Computed values

Formula & Symmetry & Case & Theory & Remark & E_form [eV atom⁻¹] \\
\hline
MnFeCo₃Ni₃ intermetallic & Pmmm & - & DFT (LDA) & - & 0.00 \\
PtNi₃Ga₄ intermetallic & Cmmm & - & SevenNet-0 (machine-learned potential) & doubtful: it relaxed to a cell whose proportions differ from the given one's by over 8% & -0.41 \\
Y₂Sc₅AlN₈ (yttrium scandium aluminum nitride) & C222 & - & DFT-r2SCAN & - & -1.93 \\
CdSn3O4 & P4mm & - & PBE+D3 & doubtful: it includes the strain energy of another functional's geometry & -1.02 \\
Mn4Hg3Pd & Im-3m & - & AM05 & doubtful: it includes the strain energy of another functional's geometry & 0.23 \\
MgSiNi₃ & Pm3̄m & - & revTPSS & - & 0.14 \\
MnFe₃ intermetallic & P4/mmm & - & MACE-MPA-0 (machine-learned potential) & - & 0.06 \\
HfMn₆Sn₆ intermetallic & P6/mmm & - & DFT-PBE & - & -0.05 \\
Pb₃C₂Ge & P3m1 & - & DFT (LDA) & doubtful: it includes the strain energy of another functional's geometry & 1.25 \\
CaIrO3-type NaCoF₃ & - & - & DFT-PBEsol & - & -2.07 \\
Ge₈SSe₇ & Pm & - & rev-vdW-DF2 & - & -0.26 \\
B₂NAs & P4̄m2 & - & MACE-MPA-0 (machine-learned potential) & doubtful: it relaxed to a cell whose proportions differ from the given one's by over 8% & 0.05 \\
SrSc₂TiO₆ (strontium scandium titanium oxide) & R32 & - & DFT (LDA) & - & -3.43 \\
Zn₄TeSSe₂ & Pm & - & DFT-PBEsol & - & -0.60 \\
Hf2Ti5N7 & C2/m & C2/m order with 48% unlike pairs & DFT-r2SCAN & - & -1.97 \\
In3Al5Sb8 & Cm & - & BLYP+D3 & doubtful: it includes the strain energy of another functional's geometry & -0.33 \\
FeNi₂O₃ (iron nickel oxide) & P3̄m1 & - & WC & doubtful: it includes the strain energy of another functional's geometry & -0.58 \\
NbTiSe₂Te₂ & P3m1 & - & DFT (LDA) & - & -0.76 \\
Pb2ZrTiO6 & Pmm2 & - & DFT (LDA) & - & -2.75 \\
scandium niobate & P4̄m2 & - & DFT (LDA) & doubtful: it includes the strain energy of another functional's geometry & -3.40 \\
SrSn2As2 & R-3m & - & LAK & doubtful: it includes the strain energy of another functional's geometry & -0.51 \\
lead zirconate & I4/m & - & DFT-PBE & - & -2.46 \\
Ir₂FeSn intermetallic & Fm3̄m & - & DFT-PBEsol & - & 0.08 \\
LiAgTa₂O₆ (lithium silver tantalum oxide) & R32 & - & DFT-PBEsol & - & -2.40 \\